Calculated properties

Q: What does HSE give for the cubic Rb₂KFeF₆ (100) surface (F termination above 2 Rb, from the bulk band edges)?
A: The E_vac − E_CBM is 2.3 eV.

Q: What does r²SCAN give for the (100) surface of perovskite YGaO3 (Pnma) (ending in 2 O over Y, from the bulk band edges)?
A: The E_vac − E_CBM is 2.2 eV.

Task: estimate the HSE result for a (001)-oriented surface of magnesium tetraboride (MgB₄) (Pnma) (2 B termination above MgB₂, from the bulk band edges).
Answer: E_vac − E_CBM 3.6 eV

Task: estimate the r²SCAN result for the YAgW₂O₈ (11-1) surface (C2/m) (a half-occupied layer of O termination above a half-occupied layer of O and Ag, from the bulk band edges).
Answer: E_vac − E_CBM 4.4 eV

Task: estimate the HSE result for the GaCrSnO₆ (100) surface (P4₂nm) (3 O termination above GaCrSn, from the bulk band edges).
Answer: E_vac − E_CBM 6.9 eV

Q: What does HSE give for the (010) surface of Bi2O(SO4)2 (P-1) (ending in O over half a plane of O, half a plane of O and Bi, from the bulk band edges)?
A: The E_vac − E_CBM is 3.9 eV.

Q: What does HSE give for a (310)-oriented surface of dysprosium oxysulfate (Dy₂O₂(SO₄)) (C2/c) (O termination above 4 O, from the bulk band edges) (remark: 4f levels left out)?
A: The E_vac − E_CBM is 1.0 eV.

Task: estimate the HSE result for the AgRh(SO₄)₂ (110) surface (C2/m) (a half-occupied layer of O termination above S, a half-occupied layer of O and 2 O, from the bulk band edges).
Answer: E_vac − E_CBM 6.7 eV

Task: estimate the r²SCAN result for the (100) surface of Mg2TiO4 (P4122) (ending in 2 O over 2 Ti, from the bulk band edges).
Answer: E_vac − E_CBM 3.4 eV

Q: What does HSE give for a (100)-oriented surface of germanium(IV) oxide (GeO₂) (Pna2₁) (O termination above Ge, O and O, from the bulk band edges)?
A: The E_vac − E_CBM is 3.6 eV.

Task: estimate the HSE result for the (110) surface of CdSc2Se4 (Fd-3m) (ending in half a plane of Sc over Se, from the bulk band edges).
Answer: E_vac − E_CBM 4.1 eV

Task: estimate the HSE result for the Gd₄Al₄O₁₁ (100) surface (Pm) (2 O termination above Gd₂Al₂, from the bulk band edges).
Answer: E_vac − E_CBM 1.4 eV

Q: What does r²SCAN give for the hexagonal elpasolite Cs₂NaAlF₆ (01-12) surface (Cs termination above F, from the bulk band edges)?
A: The E_vac − E_CBM is -1.1 eV.

Task: estimate the r2SCAN+rVV10 result for the C₁₂H₁₀Cl₃N₂Sb (1-10) surface (P-1) (H termination above Cl, from the bulk band edges).
Answer: E_vac − E_CBM 3.8 eV

Task: estimate the r²SCAN result for the ordered CuGa₀.₅Al₀.₅SeS (001) surface (C2) (CuAlS₂ termination above CuGaSe₂, from the bulk band edges).
Answer: E_vac − E_CBM 4.0 eV

Task: estimate the HSE result for the ordered AgInSe₁.₅S₀.₅ (110) surface (C2) (S termination above In, from the bulk band edges).
Answer: E_vac − E_CBM 5.0 eV

Task: estimate the HSE result for the Cu₂CdSiTeS₃ (110) surface (Cm) (a half-occupied layer of Cd termination above S, from the bulk band edges).
Answer: E_vac − E_CBM 4.1 eV

Task: estimate the r²SCAN result for the (100) surface of LiZn(SO4)F (Pnma) (ending in O over ZnSO2, from the bulk band edges).
Answer: E_vac − E_CBM 3.2 eV

Task: estimate the r²SCAN result for the Ba₃ZnO₄ (10-14) surface (R-3c) (Ba termination above O, from the bulk band edges).
Answer: E_vac − E_CBM 0.0 eV

Q: What does HSE give for the Na₂LiAlF₆ (001) surface (P2₁/c) (2 F termination above LiAl, from the bulk band edges)?
A: The E_vac − E_CBM is 0.3 eV.

Task: estimate the r²SCAN result for the KTlO₂ (10-11) surface (R-3m) (a half-occupied layer of K termination above O, from the bulk band edges).
Answer: E_vac − E_CBM 2.8 eV

Q: What does r2SCAN+U give for the ZrVO₄ (110) surface (C2/m) (O termination above O and V, from the bulk band edges)?
A: The E_vac − E_CBM is 4.2 eV.

Q: What does r2SCAN+U give for the SrVO₃ (001) surface (P2₁/m) (O termination above Sr, from the bulk band edges)?
A: The E_vac − E_CBM is 2.6 eV.

Q: What does r2SCAN+rVV10 give for the CdSb₂ (010) surface (Pna2₁) (Sb termination above Cd, from the bulk band edges)?
A: The E_vac − E_CBM is 4.3 eV.